Computed values

## Sr$_{2}$Ti$_{6}$O$_{13}$ (C2/m)
r2SCAN+U results
total magnetic moment per atom: 0.0 μ_B/atom

## BaSrCu$_{2}$Se$_{2}$F$_{2}$ (P4mm), interstitial hydrogen (H$_\text{i}$), defect formation energy minimized over growth conditions
r2SCAN with HSE06 band edges results
formation energy for E$_{F}$ in the middle of the band gap: 2.18 eV

## MgZn$_{2}$(AsO$_{4}$)$_{2}$ (P2$_{1}$/c), lithium replacing zinc (LiZn), defect formation energy minimized over growth conditions
r2SCAN with HSE06 band edges results
remark: further charges may be stable
E$_{f}$(q = 0, E$_{F}$ = E$_{VBM}$): 1.78 eV
E$_{f}$(q = -1, E$_{F}$ = E$_{VBM}$): 3.31 eV

## Tl$_{3}$BS$_{3}$ (P2$_{1}$/m), thallium on the sulfur site (TlS), crystallographic site 2e at (0.33, 0.25, 0.57), synthesis conditions most favoring the defect
r2SCAN with HSE06 band edges results
remark: further charges may be stable
E$_{f}$(q = +3, E$_{F}$ = E$_{VBM}$): -0.96 eV
E$_{f}$(q = +2, E$_{F}$ = E$_{VBM}$): 0.21 eV
E$_{f}$(q = +1, E$_{F}$ = E$_{VBM}$): 1.09 eV
E$_{f}$(q = 0, E$_{F}$ = E$_{VBM}$): 2.73 eV
E$_{f}$(q = -1, E$_{F}$ = E$_{VBM}$): 4.15 eV
E$_{f}$(q = -2, E$_{F}$ = E$_{VBM}$): 6.16 eV

## YMoN$_{3}$ (001) (C2/c), outermost layer N, subsurface 2 N
r2SCAN results
specific surface energy: 1.6 J/m²

## Ba$_{3}$(VO)$_{2}$(PO$_{4}$)$_{4}$ (P-1), oxygen-site vacancy (v$_\text{O}$), Wyckoff position 2i (0.47, 0.02, 0.19)
r2SCAN with HSE06 band edges results
remark: further charges may be stable
unpaired-electron count n$_{unp}$ at a net charge of +2: 0.00
unpaired-electron count n$_{unp}$ at a net charge of +1: 1

## Li$_{8}$TaNb$_{7}$O$_{24}$ (R3), tungsten replacing tantalum (WTa)
HSE06 results
(+1/0) charge transition level above the VBM: 4.17 eV
(+1/0) charge transition level below the CBM: 0.96 eV
(0/−1) charge transition level above the VBM: 4.32 eV
(0/−1) charge transition level below the CBM: 0.81 eV

## Mg2CdS3 (Fdd2), Cd on S's site, site 16b at 0.0 0.25 0.37
r2SCAN with HSE06 band edges results
remark: further charges may be stable
emission linewidth at room temperature for hole capture by the +1 charge state: 0.48 eV